r2SCAN+rVV10 run on HgLaRbS3 (space group Cmcm) finished: calculated least direct gap with spin-orbit coupling = 2.14 eV
DFT (r2SCAN) run on SnAgLiCl6 (space group P-31c) finished: calculated least direct gap with spin-orbit coupling = 1.99 eV
DFT (r2SCAN) run on Li2HfTiRh2Ge2 (space group P-4m2) finished: calculated least direct gap with spin-orbit coupling = 1.65 eV
DFT (r2SCAN) run on AgBiS2O8 (space group R-3) finished: calculated least direct gap with spin-orbit coupling = 3.34 eV